Computed values

Formula & System & Functional & Remark & Result \\
\hline
aqueous cleavage of the Si-O bond of Si(CH2Cl)(OH)2-OSiH3 (a cluster model of a low-k film or a silane's monolayer) by OH⁻ & 3 additional explicit H₂O, etchant at 1 mol L⁻¹, associative reaction path & DLPNO-CCSD(T)/CBS//B3LYP-D4 plus ωB97M-V/SMD solvation & this method missed its lab check & reactant-complex free energy at 25 °C, referenced to the free reactants -11.6 kJ mol⁻¹; G_rel of the Si–O bond-forming, H-transfer transition state TS1 (25 °C, zero at separated reactants) 44.5 kJ mol⁻¹; relative Gibbs energy of the intermediate adduct (25 °C, separated reactants taken as zero) 5.5 kJ mol⁻¹; ΔG_TS2 relative to the free reactants (Si-O breaking, T = 25 °C) 31.0 kJ mol⁻¹; G(product complex) − G(separated reactants) at 25 °C -12.6 kJ mol⁻¹ \\
the aqueous cleavage of the Si-O bond of Si(OSiH3)2(OH)-OSiH3 (a cluster model of SiO2) by water (helped by F⁻) & 3 further explicit waters, etchant at 1 mol/L, associative path & LC-ωPBE-D3(BJ)/SMD//B3LYP-D4 & this method missed its lab check & reactant-complex free energy at 25 °C, referenced to the free reactants 24.2 kJ mol⁻¹; Gibbs energy of activation Δ‡G for TS1 measured from the isolated reactants (formation of the Si-O bond, 25 °C) 63.2 kJ mol⁻¹; relative Gibbs energy of intermediate 1 (adduct, 25 °C, separated reactants = 0) 56.9 kJ mol⁻¹; G(TS2, 2 H transfers) − G(separated reactants) at 25 °C 70.4 kJ mol⁻¹; Gibbs energy ΔG of the 2nd intermediate (addition complex) relative to the infinitely separated reactants at 25 °C 62.6 kJ mol⁻¹; Gibbs free energy change for forming the third intermediate (adduct) from the isolated reactants at 25 °C 68.1 kJ mol⁻¹ \\
wet-etch reaction in which aqueous H3O⁺ hydrolyzes the Si-O bond of Si(OH)3-OPO(OH)2 (a molecular model of phosphosilicate glass) & 3 additional explicit H₂O, etchant at 1 mol L⁻¹, associative reaction path & DLPNO-CCSD(T)/CBS//B3LYP-D4 plus ωB97M-V/SMD solvation & this method missed its lab check; probably too high, as the hydronium must stay beside the bond & reactant-complex free energy at 25 °C, referenced to the free reactants 13.8 kJ mol⁻¹; relative Gibbs energy of intermediate 1 (adduct, 25 °C, separated reactants = 0) 45.1 kJ mol⁻¹; Gibbs energy ΔG of the 2nd intermediate (addition complex) relative to the infinitely separated reactants at 25 °C 65.2 kJ mol⁻¹; G(product complex) − G(separated reactants) at 25 °C 18.3 kJ mol⁻¹ \\
splitting of Si(CH3)2(OH)–OH (a cluster mimicking low-k organosilica) at the Si–O bond by HF and H3O⁺ acting together in water & direct reaction with 1 M pre-associated etchant without forming an adduct, 3 extra explicit solvent waters & PBE0-D3(BJ)/SMD//B3LYP-D4 & this method missed its lab check & reactant-complex free energy at 25 °C, referenced to the free reactants 7.6 kJ mol⁻¹; ΔG‡ relative to separated reactants (Si–F forming, Si–O breaking, 3 H transfers, 25 °C) 60.3 kJ mol⁻¹; G(product complex) − G(separated reactants) at 25 °C -15.3 kJ mol⁻¹ \\
the aqueous oxidation of the Si-Si bond of SiH(SiH3)2-SiH3 (a cluster model of silicon) by Cl2 & 3 further explicit waters, etchant at 1 mol/L, one-step oxidation & ωB97M-V/SMD//B3LYP-D4 & this method missed its lab check & reactant-complex free energy at 25 °C, referenced to the free reactants 30.2 kJ mol⁻¹; Gibbs energy of the transition state relative to the separated reactants (Si-Cl forms, Si-O forms, Si-Si breaks, Cl-Cl breaks and H transfer, 25 °C) 99.1 kJ/mol; G(product complex) − G(separated reactants) at 25 °C -351.0 kJ mol⁻¹ \\
F⁻-induced Si–O bond scission of Si(OH)2F-OH in water & 3 additional explicit H₂O, etchant at 1 mol L⁻¹, associative reaction path & LC-ωPBE-D3(BJ)/SMD//B3LYP-D4 & this method missed its lab check & reactant-complex free energy at 25 °C, referenced to the free reactants 9.3 kJ mol⁻¹; Gibbs energy of activation Δ‡G for TS1 measured from the isolated reactants (formation of the Si-F bond, 25 °C) 29.5 kJ mol⁻¹; relative Gibbs energy of the intermediate adduct (25 °C, separated reactants taken as zero) 7.6 kJ mol⁻¹; Gibbs free energy of TS2 (Si–O bond cleavage with H transfer) relative to the separated reactants at 25 °C 83.5 kJ mol⁻¹; G(product complex) − G(separated reactants) at 25 °C 8.5 kJ mol⁻¹ \\
wet-etch step in which HF in water breaks the Si-O bond of the SiO2 cluster model Si(OSiH3)3-OH & 3 additional explicit H₂O, etchant at 1 mol L⁻¹, associative reaction path & r²SCAN-D4/SMD//B3LYP-D4 & this method missed its lab check & reactant-complex free energy at 25 °C, referenced to the free reactants 19.1 kJ mol⁻¹; Gibbs free energy of the first transition state (Si-F bond formation and 2 H transfers) relative to the separated reactants at 25 °C 52.5 kJ mol⁻¹; relative Gibbs energy of intermediate 1 (adduct, 25 °C, separated reactants = 0) 43.2 kJ mol⁻¹; G(TS2, 2 H transfers) − G(separated reactants) at 25 °C 42.2 kJ mol⁻¹; Gibbs energy ΔG of the 2nd intermediate (addition complex) relative to the infinitely separated reactants at 25 °C 24.7 kJ mol⁻¹; Gibbs free energy of TS3 (Si-O bond cleavage) relative to the separated reactants at 25 °C 40.6 kJ mol⁻¹ \\
Si-N bond breaking in silicon nitride (modeled by the cluster Si(NH2)3-N(SiH3)2) by an aqueous etchant of HF plus H3PO4 & 3 additional explicit water molecules, 1 M preassociated etchant, associative pathway & r²SCAN-D4/SMD//B3LYP-D4 & this method missed its lab check & reactant-complex free energy at 25 °C, referenced to the free reactants -11.9 kJ mol⁻¹; Gibbs energy of activation Δ‡G for TS1 measured from the isolated reactants (formation of the Si-F bond, 25 °C) -1.9 kJ mol⁻¹; relative Gibbs energy of intermediate 1 (adduct, 25 °C, separated reactants = 0) -63.4 kJ mol⁻¹; Gibbs energy ΔG of the 2nd intermediate (addition complex) relative to the infinitely separated reactants at 25 °C -79.2 kJ mol⁻¹; relative Gibbs energy of transition state 3 (Si-O formation and 2 H transfers, separated reactants = 0, 25 °C) -37.8 kJ mol⁻¹; Gibbs free energy change for forming the third intermediate (adduct) from the isolated reactants at 25 °C -139.0 kJ mol⁻¹ \\